Computed values

According to transition-state theory on r²SCAN+rVV10, the reaction MoO2Cl2 → MoO2Cl* + Cl* at a full inhibitor layer of butanethiol (bound by BuSH → C4H9S* + ½ H2; 6.1 per nm²) on clean (110) facet of W (1.48 nm² cell, gas at 10 Pa) (remark: not checked against measurements; from a constrained structure, not a true saddle; the adsorbed precursor is ionized, so this holds only at about one per cell; the inhibitors move aside, over an unknown barrier; the top may be a constrained point on the way into the layer; with estimated vibrations) has a base-10 logarithm of the per-site net rate in s⁻¹ at 250 °C, assuming no competing reactions of -17.1, a base-10 logarithm of the per-site net rate in s⁻¹ at 400 °C, assuming no competing reactions of -13.4 and a base-10 logarithm of the per-site net rate in s⁻¹ at 550 °C, assuming no competing reactions of -11.0.
According to transition-state theory on HSE06-D3(BJ)//r²SCAN+rVV10, the reaction Ru(tmm)(CO)3 → Ru(tmm)(CO)2* + CO (Ru(tmm)(CO)3 = tricarbonyl(trimethylenemethane)ruthenium) at a full inhibitor layer of aniline (bound by aniline → C6H6N* + H*; 1.7 per nm²), less one molecule per cell, on bare amorphous HfO2 (1.19 nm² cell, gas at 10 Pa) (remark: not checked against measurements; one patch of a glass that a learned potential made; the reference layer relaxed to a lower form; with estimated vibrations) has a base-10 logarithm of the per-site net rate in s⁻¹ at 150 °C, assuming no competing reactions of -3.9, a base-10 logarithm of the per-site net rate in s⁻¹ at 250 °C, assuming no competing reactions of -3.3 and a base-10 logarithm of the per-site net rate in s⁻¹ at 350 °C, assuming no competing reactions of -2.9.
At the transition-state theory on rev-vdW-DF2//r²SCAN+rVV10 level, the reaction C10H23Si* + H2O → C10H24OSi + H* at a full inhibitor layer of (dimethylamino)dimethyl(octyl)silane (bound by SiMe2(nOct)(NMe2) + H* → SiC10H23* + C2H7N; 2.8 per nm²) on amorphous SiO₂ with 4.1 OH/nm² (1.45 nm² cell, gas at 10 Pa) (remark: r2SCAN+rVV10 missed its lab check on layers' densities and losses; one patch of a glass that a learned potential made; the reference surface relaxed to a lower form; the slab has a lower form) shows a base-10 logarithm of the per-site net rate in s⁻¹ at 150 °C, assuming no competing reactions of -9.3, a base-10 logarithm of the per-site net rate in s⁻¹ at 250 °C, assuming no competing reactions of -7.6, a base-10 logarithm of the per-site net rate in s⁻¹ at 350 °C, assuming no competing reactions of -6.5 and a base-10 logarithm of the per-site net rate in s⁻¹ at 450 °C, assuming no competing reactions of -5.6.
At the transition-state theory on rev-vdW-DF2//r²SCAN+rVV10 level, the reaction O-[C6H11]* + HfCl4 → O-HfCl3* + [C6H11]Cl at a full inhibitor layer of 3-hexyne (bound by hexyne + H* → C6H11*; 3.1 per nm²), less one molecule per cell, on TiN(111) terminated by a full O overlayer where the next N plane would sit, with one H per three O (1.62 nm² cell, gas at 10 Pa) (remark: not checked against measurements; from a constrained structure, not a true saddle; the final products' energy is unknown; with estimated vibrations) shows a base-10 logarithm of the per-site net rate in s⁻¹ at 150 °C, assuming no competing reactions of -40.7, a base-10 logarithm of the per-site net rate in s⁻¹ at 250 °C, assuming no competing reactions of -33.3 and a base-10 logarithm of the per-site net rate in s⁻¹ at 350 °C, assuming no competing reactions of -28.2.
According to transition-state theory on r²SCAN+rVV10, the reaction Hf(MeCp)2Me2 → C14H19Hf* + H* (by C-H scission; Hf(MeCp)2Me2 = dimethylbis(methylcyclopentadienyl)hafnium) at a full inhibitor layer of aniline (bound by aniline → C6H6N* + ½ H2; 1.9 per nm²) on clean (0001) facet of Ru (1.57 nm² cell, gas at 10 Pa) (remark: not checked against measurements; assumes that the H is carried off; with estimated vibrations) has a base-10 logarithm of the per-site net rate in s⁻¹ at 150 °C, assuming no competing reactions of 4.1, a base-10 logarithm of the per-site net rate in s⁻¹ at 250 °C, assuming no competing reactions of 4.1 and a base-10 logarithm of the per-site net rate in s⁻¹ at 350 °C, assuming no competing reactions of 4.0.
According to transition-state theory on optB88-vdW//r²SCAN+rVV10, the reaction HfCp(NMe2)3 → Hf(C5H5)(NMe2)2* + NMe2* (HfCp(NMe2)3 = (cyclopentadienyl)tris(dimethylamido)hafnium) at a full inhibitor layer of thiophene (bound by thiophene → C4H3S* + ½ H2; 4.7 per nm²) on clean (111) facet of Cu (1.48 nm² cell, gas at 10 Pa) (remark: not checked against measurements; from a constrained structure, not a true saddle; the final products' energy is unknown; the inhibitors move aside, over an unknown barrier; with estimated vibrations) has a base-10 logarithm of the per-site net rate in s⁻¹ at 150 °C, assuming no competing reactions of -39.1, a base-10 logarithm of the per-site net rate in s⁻¹ at 250 °C, assuming no competing reactions of -32.7 and a base-10 logarithm of the per-site net rate in s⁻¹ at 350 °C, assuming no competing reactions of -28.3.